Computed values

Formula	Space group	System	Theory	Remark	Result
loss of one O atom from adsorbed HCOOH to the Rh(111) surface, leaving CHOH* and O*, at a fluorine precoverage of 9.9 atoms per nm²	-	1.01 nm² surface supercell	RPBE//rev-vdW-DF2	not checked against measurements	reaction energy (each species adsorbed separately) 1.27 eV
additional tantalum atom in the amorphous Al2O3 matrix	-	E_F halfway between the valence and conduction band edges	PBEsol on r2SCAN geometries	not checked against measurements; a learned potential made the glass; a higher charge may be more stable	most stable charge state 3 e
BeO	P63mc	wurtzite phase, under pure shear stress on the (0001) plane in the [1-100] direction	GGA-PBEsol	-	true shear stress (at 21% shear strain) 22.7 GPa; true shear stress (at 24.5% shear strain) 24.5 GPa; true shear stress (at 28% shear strain) 25.4 GPa; true shear stress (at 29.8% shear strain) 25.5 GPa; true shear stress (at 30.6% shear strain) 25.3 GPa; true shear stress (at 31.5% shear strain) 24.4 GPa
chromium-doped wurtzite GaN (8.33% of cation sites)	-	no applied stress, one quasirandom Ga44Cr4N48 supercell, single-domain homogeneous reversal by way of the h-BN-type structure	HSE06 on r2SCAN+rVV10 geometries	not checked against measurements	switching barrier 403.5 meV per formula unit
amorphous In-Ga-Zn-O (In:Ga:Zn = 5:1:3)	-	O atom (bonded to 2 In and 2 Zn; 2.99 Å from the defect) at an O vacancy with one H 3.0 Å away (charge -1; as H on metal; the missing O was bonded to 1 Ga and 2 Zn; the metals nearest to the vacant site are Ga at 1.6 Å, Zn at 1.7 Å, Zn at 2.0 Å, Zn at 3.0 Å and Zn at 3.2 Å)	r²SCAN	such values missed their lab check; a learned potential made the glass; it may ionize in a larger cell; metals trap two of the electrons, and in HSE06 such forms are almost never as stable as charge +1	quadrupole coupling C_Q of ¹⁷O 1.53 MHz; field-gradient asymmetry η 0.74
RuAl(110) with 1.0 F per nm² on the terrace	-	etch step *Ru + *F → RuF(g) (the Ru is an adatom, and takes F from the terrace), surface unit cell of 1.00 nm²	r2SCAN+rVV10	not checked against measurements; r2SCAN+rVV10's magnetism here may be an artefact; the open-shell product is less sure	reaction energy (to the separated products) 5.43 eV
amorphous In-Ga-Zn-O (In:Ga:Zn = 4:1:1)	-	O atom (neighbours Ga at 1.89 Å (which has 4 O), Ga at 1.89 Å (4 O), In at 2.27 Å (5 O), In at 2.28 Å (6 O); 2.49 Å from the defect) at an O vacancy (charge +2; the missing O was bonded to 3 In and 1 Ga; nearest metals Ga at 2.3 Å, In at 2.6 Å, In at 2.6 Å, In at 2.6 Å and Zn at 2.7 Å)	LAK on r2SCAN geometries	such values missed their lab check; a learned potential made the glass	quadrupole coupling C_Q of ¹⁷O 1.98 MHz; field-gradient asymmetry η 0.79
wurtzite GaN	P63mc	Ir-for-Ga substitution (Ir_Ga), charge -1, spin 3/2, about C3v symmetry, nucleus: Ga with 4 N at 1.91 to 1.95 Å, 3.25 Å from the atom with the most spin, mean of 3 alike	DD-PBE0 on HSE06 geometries	the isotropic part lacks core polarization	isotropic ⁶⁹Ga hyperfine coupling a 5.19 MHz; axial ⁶⁹Ga hyperfine coupling b (A∥ = a + 2b) -0.70 MHz
Ru2Al3	I4/mmm	vacancy-assisted Be migration, on the Al sublattice, in a pair with one Al vacancy	optB86b-vdW on r2SCAN geometries	not checked against measurements	solute-vacancy binding energy (positive if they attract) -0.03 eV
wurtzite Zn0.67Mg0.33O with In on 12.5% of the cation sites and compensating vacancies on 6.25% of the cation sites	-	stress-free, one quasi-random Zn23Mg16In6O48 cell	r2SCAN+rVV10	-	effective coordination number of O 3.8; mean bond length of O 1.989 Å
N/Ru(10-11) penetration TS	-	N areal density 1.5 nm⁻², path endpoints: lowest-energy subsurface sites ≤ 2.15 Å and 2.15–4.3 Å deep	rev-vdW-DF2	-	height of N above the clean surface's top atoms -2.61 Å; distance from N to the nearest Ru 1.83 Å; Bader charge of N -0.88 e
alpha-cristobalite SiO2 (101) surface carrying 4.9 × 10¹⁴ single silanols/cm²	-	band of the skeletal bend at CH bonded to two C and Hf (the lower in wavenumber of 2 such; 4 modes per cell) at the reacting site after the step O-H* + HfCp2Cl2 → O-Hf(C5H5)2Cl* + HCl, 1.6 nm² supercell	rev-vdW-DF2	such values missed their lab check in r2SCAN+rVV10; the product may have lower forms	harmonic wavenumber (intensity-weighted mean) 606 cm-1